Calculated properties

At the r2SCAN level, herzenbergite (SSn) (+3% biaxial strain in the (100) plane) shows a maximum first-shell bond length around tin of 2.662 Å and a strain component in the direction normal to (100) of -2.268 %.